Simulation summary

When Cdᵢ in diamond cubic silicon (charge +1, spin 1/2, about Td symmetry, nucleus: Si with 4 Si at 2.36 Å, 7.08 Å from the atom with the most spin, mean of 4 alike) is calculated with HSE (remark: this charge is never the stable one; probably depends on the cell's size), the Voronoi spin population of the atom is 0.001 electrons.